r2SCAN+rVV10 run on Be3SiPS2Cl3 (I212121) finished: crystallographic density Dx = 2.35 g cm⁻³, decomposition energy (negative if stable) = 41 meV/atom, atomisation energy per atom = 4.20 eV per atom
DFT (r2SCAN) run on MgPt intermetallic (P2₁3, #198) finished: crystallographic density Dx = 11.36 g cm⁻³, atomisation energy per atom = 4.45 eV per atom, total density of states (TDOS) at EF = 0.383 per eV per atom
HSEsol run on Mg₂₀BeSe₂₀S (P1, #1) finished: crystallographic density Dx = 3.31 g cm⁻³, decomposition energy (negative if stable) = 43 meV/atom
DFT (r2SCAN) run on BaY2Zr6N9 (C2/m) finished: crystallographic density Dx = 6.82 g cm⁻³, decomposition energy (negative if stable) = 99 meV/atom, atomisation energy per atom = 6.63 eV per atom, total density of states (TDOS) at EF = 0.26 per eV per atom